Computed values

Within the learned potential PET-MAD (on structures that it relaxed and DFT didn't), Rb2ThH6 [P-62m, #189] (ion: H, by: vacancy) is found to have a migration barrier for H by vacancies, by a learned potential of 0.46 eV and a migration barrier for H by vacancies in all three directions, by a learned potential of 0.70 eV.